Computed values

With r2SCAN+rVV10, we obtain for a 4-atom Co cluster on CH3-terminated Si(111), with one CH3 per top-layer Si atom (minimum-energy configuration found, non-reacted with the surface) (remark: this method missed its lab check; an atom lies within the surface; may include a change of the surface itself; includes the cost of raising sunken adatoms to the surface; rests on an intact structure that is metastable against reacting with the surface) an energy per atom to break the cluster up completely into isolated adatoms on the surface of -0.09 eV and a detachment energy of one atom to an isolated adatom of -0.74 eV.
With rev-vdW-DF2, we obtain for Rh_4 adsorbed on TMS-functionalized α-cristobalite SiO2(101) (2.4 O-TMS and 2.4 OH groups per nm²) (minimum-energy configuration found, non-reacted with the surface) (remark: the same calculation in r2SCAN+rVV10 missed its lab check; an atom lies within the surface; may include a change of the surface itself; rests on an intact structure that is metastable against reacting with the surface) an energy per atom to break the cluster up completely into isolated adatoms on the surface of 1.37 eV and a detachment energy of one atom to an isolated adatom of 2.54 eV.
With RPBE, we obtain for Rh_5 on TiN(111) whose next N layer is fully replaced by O (minimum-energy configuration found, non-reacted with the surface) (remark: the same calculation in r2SCAN+rVV10 missed its lab check; rests on an intact structure that is metastable against reacting with the surface; an idealized termination) an energy per atom to break the cluster up completely into isolated adatoms on the surface of 1.18 eV, a detachment energy of one atom to an isolated adatom of 1.46 eV, an energy per metal atom referenced to the bulk phase of the metal of 2.20 eV, a cluster binding energy per atom with respect to atoms in vacuum (> 0 if bound) of 2.78 eV and a fragmentation energy into adsorbed clusters of 3 and 2 atoms of 3.42 eV.
With r2SCAN+rVV10, we obtain for 5-atom Cu nucleus on a Ru(0001) substrate (minimum-energy configuration found, non-reacted with the surface) (remark: this method missed its lab check; the program warned about an electronic state) an energy per atom to break the cluster up completely into isolated adatoms on the surface of 0.30 eV and a detachment energy of one atom to an isolated adatom of 0.48 eV.
Calculations on Ag_2 cluster on monolayer MoS2 (minimum-energy configuration found, non-reacted with the surface) with GGA-PBEsol (remark: the same calculation in r2SCAN+rVV10 missed its lab check) yield an energy per atom to break the cluster up completely into isolated adatoms on the surface of 0.53 eV, a detachment energy of one atom to an isolated adatom of 1.07 eV, an energy per metal atom referenced to the bulk phase of the metal of 1.73 eV and a cluster binding energy per atom with respect to atoms in vacuum (> 0 if bound) of 1.36 eV.
With r2SCAN+rVV10, we obtain for Ru_6 cluster on the clean α-Al2O3(0001) surface (minimum-energy configuration found, non-reacted with the surface) (remark: this method missed its lab check; the flat form isn't level) an energy per atom to break the cluster up completely into isolated adatoms on the surface of 2.37 eV, a detachment energy of one atom to an isolated adatom of 3.29 eV, an energy per metal atom referenced to the bulk phase of the metal of 2.45 eV, a cluster binding energy per atom with respect to atoms in vacuum (> 0 if bound) of 4.22 eV, a fragmentation energy into adsorbed clusters of 4 and 2 atoms of 3.58 eV and a fragmentation energy into adsorbed clusters of 3 and 3 atoms of 4.01 eV.
With RPBE, we obtain for a 3-atom Ni cluster on bare θ-TaN(0001), ending in Ta (lowest form found, unreacted with the surface) (remark: the same calculation in r2SCAN+rVV10 missed its lab check) an energy per atom to break the cluster up completely into isolated adatoms on the surface of -0.01 eV, a detachment energy of one atom to an isolated adatom of 0.00 eV, an energy per metal atom referenced to the bulk phase of the metal of -0.41 eV and a cluster binding energy per atom with respect to atoms in vacuum (> 0 if bound) of 4.55 eV.